Formula & System & Functional & Remark & Initial-state Ga 1s binding energy relative to the average for gallium in the defect-free film [eV] & Change in the atom's initial-state Ga 1s binding energy on introducing the defect [eV] \\
\hline
amorphous InGaZnO4 quenched at 270 K/ps & Ga atom (bonded to 4 O; to 5 O without the defect; 3.24 Å from the defect) at an O vacancy (charge 0; the missing O was bonded to 1 In, 1 Ga and 1 Zn; nearest metals Zn at 1.3 Å, Ga at 2.0 Å, In at 2.4 Å, Ga at 3.2 Å and Ga at 3.5 Å) & DFT (r2SCAN) & not checked against measurements; a learned potential made the glass; with the core hole its sign may differ & -0.04 & 0.54 \\